initially bare Pt(111), after adsorbing 7.5 Br per nm², reaction 1/2 Br2(g) → Br(surface), 0.80 nm² cell / RPBE//r²SCAN+rVV10 (remark: r2SCAN+rVV10 missed its lab check; a rebuilt layer, which a real surface needn't reach; r2SCAN+rVV10's magnetism here may be an artefact) / mean reaction energy (from zero up to this coverage): -0.74 eV / mean reaction energy (from 5.0 per nm² up to this coverage): -0.56 eV
initially bare Cu(111), after adsorbing 1.5 Cl per nm², reaction Cl(g) → Cl(surface), 0.66 nm² cell / RPBE//r²SCAN+rVV10 (remark: r2SCAN+rVV10 missed its lab check) / mean reaction energy (from zero up to this coverage): -2.75 eV
restructured a-Si₃N₄ with NH₂ and NH groups after substituting F for 0.9 NH₂ groups per nm², reaction NH2(surface) + 1/2 F2(g) → F(surface) + 1/2 N2(g) + H2(g), 1.16 nm² supercell / RPBE//r²SCAN+rVV10 (remark: not checked against measurements; its edge-sharing tetrahedra may be unusually reactive; one patch of a glass that a learned potential made) / mean reaction energy (from zero up to this coverage): -3.10 eV
clean RuAl(110) surface after uptake of 12.0 O atoms/nm², reaction O(g) → O(surface), 1.00 nm² supercell / RPBE//r²SCAN+rVV10 (remark: r2SCAN+rVV10 missed its lab check; a rebuilt layer, which a real surface needn't reach; r2SCAN+rVV10's magnetism here may be an artefact; this coverage is unstable against its neighbours, or a lower structure was missed) / mean reaction energy (from zero up to this coverage): -5.89 eV
structurally rearranged OH-functionalized amorphous Al₂O₃ that has adsorbed 7.2 HCl molecules per square nanometer, reaction HCl(g) → HCl(surface, split or whole), 1.11 nm² supercell / RPBE//r²SCAN+rVV10 (remark: not checked against measurements; a rebuilt layer, which a real surface needn't reach; one patch of a glass that a learned potential made) / mean reaction energy (from zero up to this coverage): -0.35 eV / mean reaction energy (from 5.4 per nm² up to this coverage): 0.06 eV
w-ZnO(101̄0) (wurtzite) following HBr adsorption on the clean surface to θ = 0.7 nm⁻², reaction HBr(g) → HBr(surface, split or whole), 1.34 nm² supercell / rev-vdW-DF2//r²SCAN+rVV10 (remark: not checked against measurements) / mean reaction energy (from zero up to this coverage): -2.18 eV
hydroxylated monoclinic HfO2(001), with 7.6 bridging OH per nm², after replacing 0.9 OH per nm² by Br, reaction OH(surface) + HBr(g) → Br(surface) + H2O(g), 1.05 nm² cell / r²SCAN+rVV10 (remark: not checked against measurements) / mean reaction energy (from zero up to this coverage): -0.01 eV
initially clean m-ZrO₂(1̄11) with substitutional S_O at an areal density of 1.5 nm⁻², reaction O(surface) + 1/2 S2(g) → S(surface) + 1/2 O2(g), 1.33 nm² supercell / r²SCAN+rVV10 (remark: not checked against measurements) / mean reaction energy (from zero up to this coverage): 1.27 eV
HF-dosed SiO₂ (0001) surface (α-quartz, initially 9.7 geminal Si-OH per nm²) after adsorption of 5.6 HF per nm², reaction HF(g) → HF(surface, split or whole), 1.44 nm² supercell / RPA@PBEsol//r²SCAN+rVV10 (remark: not checked against measurements) / mean reaction energy (from zero up to this coverage): -0.59 eV
Ru(101̄0) slab, initially bare, with O surface coverage of 17.4 atoms per square nanometre, reaction O(g) → O(surface), 0.92 nm² supercell / RPBE//r²SCAN+rVV10 (remark: r2SCAN+rVV10 missed its lab check; a rebuilt layer, which a real surface needn't reach; r2SCAN+rVV10's magnetism here may be an artefact) / mean reaction energy (from zero up to this coverage): -4.48 eV
Si₀.₅Ge₀.₅(100)-(2×1), with one Cl on each dimer atom, after replacing 0.8 Cl per nm² by F, reaction Cl(surface) + 1/2 F2(g) → F(surface) + 1/2 Cl2(g), 1.23 nm² supercell / HSE06//r²SCAN+rVV10 (remark: r2SCAN+rVV10 missed its lab check on metals; one random arrangement of the alloy) / mean reaction energy (from zero up to this coverage): -2.13 eV
Al(111) slab, initially bare, with S surface coverage of 3.6 atoms per square nanometre, reaction S(g) → S(surface), 0.83 nm² supercell / r²SCAN+rVV10 (remark: this method missed its lab check) / mean reaction energy (from zero up to this coverage): -5.18 eV
Ag(100) slab, initially bare, with Cl surface coverage of 0.8 atoms per square nanometre, reaction 1/2 Cl2(g) → Cl(surface), 1.33 nm² supercell / RPBE//r²SCAN+rVV10 (remark: r2SCAN+rVV10 missed its lab check) / mean reaction energy (from zero up to this coverage): -1.37 eV
mixed H/F-terminated Si(110), made from the one-H-per-top-Si-atom surface by replacing 9.6 H per nm² with F, reaction H(surface) + 1/2 F2(g) → F(surface) + 1/2 H2(g), 1.25 nm² supercell / HSE06//r²SCAN+rVV10 (remark: r2SCAN+rVV10 missed its lab check on metals) / mean reaction energy (from zero up to this coverage): -3.65 eV
rearranged form of amorphous InGaZnO4 with OH, after replacing 3.4 OH per nm² by Br, reaction OH(surface) + HBr(g) → Br(surface) + H2O(g), 1.16 nm² cell / rev-vdW-DF2//r²SCAN+rVV10 (remark: not checked against measurements; a rebuilt layer, which a real surface needn't reach; one patch of a glass that a learned potential made) / mean reaction energy (from zero up to this coverage): -0.76 eV / mean reaction energy (from 1.7 per nm² up to this coverage): -0.60 eV
rearranged form of bare β-Ga2O3(010), after replacing 10.2 O per nm² by 2 F each, reaction O(surface) + F2(g) → 2 F(surface) + 1/2 O2(g), 1.37 nm² cell / rev-vdW-DF2//r²SCAN+rVV10 (remark: not checked against measurements; a rebuilt layer, which a real surface needn't reach) / mean reaction energy (from zero up to this coverage): -4.35 eV